First-principles data

- Mn3Ir2Sb3 [Imm2], double counting: fixed, kelvin: 600: r2SCAN+DMFT at 600 K with a fixed double counting smaller of the magnetic-ion shares of the valence and conduction band edge states in DMFT, taken as 0 when no gap exists or a wide band sets it 0.00 %
- Fe4CoSb4 [I4/m], double counting: fixed, kelvin: 600: r2SCAN+DMFT at 600 K with a fixed double counting smaller of the magnetic-ion shares of the valence and conduction band edge states in DMFT, taken as 0 when no gap exists or a wide band sets it 0.00 %
- antiperovskite Ni3CuN, double counting: fixed, kelvin: 600: r2SCAN+DMFT at 600 K with a fixed double counting smaller of the magnetic-ion shares of the valence and conduction band edge states in DMFT, taken as 0 when no gap exists or a wide band sets it 0.00 %
- FeCoSb [F-43m], double counting: fixed, kelvin: 600: r2SCAN+DMFT at 600 K with a fixed double counting smaller of the magnetic-ion shares of the valence and conduction band edge states in DMFT, taken as 0 when no gap exists or a wide band sets it 0.00 %
- FeNi8Ga3 [P4/mmm], double counting: fixed, kelvin: 600: r2SCAN+DMFT at 600 K with a fixed double counting smaller of the magnetic-ion shares of the valence and conduction band edge states in DMFT, taken as 0 when no gap exists or a wide band sets it 0.00 %